First-principles data

HSE06 + transition-state theory with a kT/h prefactor run on O vacancy near the interface of nitrided SiO2 on Si(001), 5.0 Å into the amorphous SiO2 from interface 1, total charge 0, reaction: Si-Si + H2 → Si-H + H-Si (remark: one path at one site in one model; not checked against measurements) finished: log10 of the zero-point-corrected forward rate per second (at 125 °C) = -18.6, log10 of the zero-point-corrected forward rate per second (at 400 °C) = -5.5, log10 of the zero-point-corrected reverse rate per second (at 125 °C) = -14.2, log10 of the zero-point-corrected reverse rate per second (at 400 °C) = -2.9
r2SCAN+rVV10 + transition-state theory with a kT/h prefactor run on O vacancy near the interface of SiO2 on Si0.75Ge0.25(001) at the in-plane lattice constant of Si, 5.7 Å into the amorphous SiO2 from interface 1, total charge 0, reaction: Si-Si + H2O → Si-OH + H-Si (remark: one path at one site in one model; not checked against measurements) finished: log10 of the zero-point-corrected forward rate per second (at 125 °C) = -4.1, log10 of the zero-point-corrected forward rate per second (at 400 °C) = 3.1, log10 of the zero-point-corrected reverse rate per second (at 125 °C) = -26.4, log10 of the zero-point-corrected reverse rate per second (at 400 °C) = -10.1